Computed values

According to r²SCAN-D4//ωB97X-D3(BJ), the gas-phase oxidative addition of SiH4 to MoI4 to form MoH(SiH3)I4 (remark: the same calculation in ωB97M-V missed its lab check on transition metals' reaction enthalpies; a species has a lower, rearranged form) has a H(products) − H(reactants) at 298 K of 139.8 kJ/mol.

At the r²SCAN on r²SCAN+rVV10 geometries level, a Cl atom (in ClH2Si; bonded to Si, and to Ti of the surface) of reacted SiH2Cl2 (split into ClH2Si (on Ti) and Cl (on Ti)) on pristine TiN (100) facet (coverage = 0.86/nm2) (remark: other products may be lower) shows a Bader effective charge of chlorine in the ground state of -0.76 e, a Bader atomic charge q(Cl) in the core-hole final state, hole charge counted of -0.07 e and a screening electrons gained by the adsorbate with the core hole (Bader count, which overstates charge transfer) of 0.44.

At the rev-vdW-DF2 level, RuCp2 adsorbed on Ru(0001) precovered with 7.5 NH per nm² (1.59 nm² of surface per periodic cell) (remark: this method missed its lab check on clean surfaces) shows an Ead (negative = bound) of -0.79 eV.

At the LAK on r²SCAN geometries level, an O atom (bonded to 1 In and 2 Ga at 1.81 to 2.15 Å) in low-density a-InGaZnO4 (ρ = 5.24 g/cm³) (pristine, quenched model 8) (remark: such values missed their lab check; a learned potential made the glass) shows a ¹⁷O quadrupole coupling constant (C_Q) of 3.87 MHz.

At the r²SCAN on r²SCAN+rVV10 geometries level, a C atom (in C9H24HfN3; bonded to 3 H and C; 2.9 Å above the adsorbate-free surface's top heavy atom) of the adsorbed product of the step Hf(NEtMe)4 → Hf(NEtMe)3* + NEtMe* on clean α-Al2O3(0001) (coverage = 0.73/nm2) (remark: the product may have lower forms) shows a Bader effective charge of carbon in the ground state of 0.04 e, a Bader atomic charge q(C) in the core-hole final state, hole charge counted of -1.09 e and a screening electrons gained by the adsorbate with the core hole (Bader count, which overstates charge transfer) of 0.11.

At the HISS level, silicon substituting for nitrogen in aluminum nitride (μ_tot(q = +1) = 2 μB, μ_tot(q = 0) = 1 μB) (remark: the carrier changes its orbital on the way; from an extrapolated curve; such barriers missed their lab check, and real ones can be far lower) shows an Eb,p (classical, CC diagram, q = 0 before capture) of 1.48 eV.

According to HSE06 ΔSCF on r²SCAN+rVV10 geometries, a Ta atom (bonded to 5 Cl, and to Si of the surface) of intact adsorbed TaCl5 on pristine p(2×2)-reconstructed Si(100) with buckled dimers (coverage = 0.85/nm2) (remark: not checked against measurements; partly dissociated, with a bond stretched by over 18%; at best metastable, as a reacted form is lower; less sure, as electrons probably drifted into a level that the hole pulls down; less sure for a transition metal in a compound) has a Ta 4f7/2 binding energy shift relative to Ta bonded to 5 Cl in gas-phase TaCl5 of -3.16 eV.

At the HISS level, Br on O's site in alpha-quartz SiO2 in P3221 (net spin 1 μB at charge 0 and 0 μB at charge -1) shows a mass-weighted structural difference ΔQ = (Σ mi ΔR_i²)^½ between charge states 0 and -1 of 7.50 amu^½ Å and a maximum atomic displacement between charge states 0 and -1 of 0.56 angstrom.

According to PW6B95-D3(BJ)//ωB97X-D3(BJ), Al(CH3)3 + N2H4 → Al(NH2NH)(CH3)2 + CH4 (gas-phase protonolysis) has a H(products) − H(reactants) at 298 K of -105.8 kJ/mol.

According to scalar-relativistic Hartree-Fock, an isolated neutral Kr–Rh atom pair (head-on impact, CM-frame energies, lowest electronic state obtained) (remark: not checked against measurements) has a distance of closest approach at 1 eV of 2.442 angstrom, a distance of closest approach at 3 eV of 2.094 angstrom, a distance of closest approach at 10 eV of 1.730 angstrom, a distance of closest approach at 30 eV of 1.441 angstrom, a distance of closest approach at 100 eV of 1.146 angstrom and a distance of closest approach at 300 eV of 0.906 angstrom.

According to r²SCAN+rVV10, a slab model of the orthorhombic Pca21 Hf0.5Zr0.5O2 (011) surface (free-standing, 8 cation layers) (polar axis c, Hf and Zr in alternate planes, with 1 × (O replaced by N on the positive face and O replaced by F on the negative face) per 37 Å² cell) (remark: not checked against measurements) has an ECN of cation layer 7 from the P+ surface of 6.8 and an ECN of cation layer 8 from the P+ surface of 5.3.

According to r²SCAN+rVV10, a Cl atom (bonded to 3 Mo of the surface) of the adsorbed product of the step SiCl4 → SiCl3* + Cl* on bare (110)-oriented molybdenum surface (coverage = 0.89/nm2) (remark: the product may have lower forms) has a distance from Cl to the nearest surface Mo atom of 2.49 angstrom, a d_max(Cl–Mo) to the surface of 2.57 angstrom and a Δz above the uppermost heavy atom of the adsorbate-free surface of 1.9 angstrom.

At the LC-ωPBE-D3(BJ)/SMD//B3LYP-D4 level, the aqueous oxidation of the Si-Ge bond of SiH2(GeH3)-GeH3 (a cluster model of SiGe) by H2O2 with HCl (3 further explicit waters, etchant at 1 mol/L, its parts already together, one-step oxidation) (remark: this method missed its lab check; ωB97M-V's barriers for Ge and SiGe are far above those from measured etch rates) shows a free energy of activation ΔG_act (25 °C, max. rise from reactants or any prior minimum) of 162.2 kJ/mol and a log10 of the per-bond transition state theory rate in s⁻¹ at 25 °C with 1 M preformed etchant complex of -15.6.

According to RPBE on rescaled r²SCAN geometries, a free-standing 0.44 nm diameter [10-10] nanowire of MoP in P-6m2 (6 atoms per repeat, as Mo3P3) (remark: not checked against measurements; partly reconstructed from the ideal cut) has an energy ΔE above the bulk crystalline phase (T = 0 K) of 1.455 eV per atom and a surface excess energy based on nominal area at 0 K of 1.77 J m⁻².

According to harmonic transition-state theory on optB88-vdW//rev-vdW-DF2, the reaction SiBr* → Br* + Si* on Si/Ti-terminated C54-TiSi2(131) (axes a < b < c) (remark: the same calculation in rev-vdW-DF2 missed its lab check on barriers) has a log10(kf/s⁻¹) at 200 °C of 11.4, a log10(kf/s⁻¹) at 300 °C of 11.7, a log10(kf/s⁻¹) at 400 °C of 11.9 and a log10 of the site-normalized backward rate constant in s⁻¹ at unit coverages, 300 °C of -0.3.

At the GGA-PBEsol level, Sr2TiO4:La,Na (RP structure, 2 La_Sr and 2 Na_Sr per 4 f.u.) (lowest arrangement found, stress-free, space group Cmm2, the ideal Ruddlesden-Popper cell's axes a ≤ b, single domain at 0 K and fixed strain) (remark: the same calculation in r2SCAN+rVV10 missed its lab check) shows an avg. static dielectric constant κ of 39.2, a static dielectric tensor component εaa of 50.7, an εb(0) of 49.1 and a static εr along c of 17.9.